Calculated properties

* YNiAl₄ (No. 11): DFT (PBEsol) density of states within about 0.4 eV of the Fermi level 0.313 states/eV per atom